Computed values

α-quartz SiO2 in P3221, Al on Si's site next to B on Si's site, charge -1, spin 1/2, about C1 symmetry, nucleus: O with 1 B at 1.53 Å and 1 Al at 1.84 Å, with the most spin by HSE06 (remark: HSE06, which gave the structure, may spread the hole too far) → principal ¹⁷O hyperfine value (smallest in size) 75.5 MHz, principal ¹⁷O hyperfine value (middle in size) 76.4 MHz, principal ¹⁷O hyperfine value (largest in size) -310 MHz, core-polarization part of the isotropic ¹⁷O hyperfine coupling 108 MHz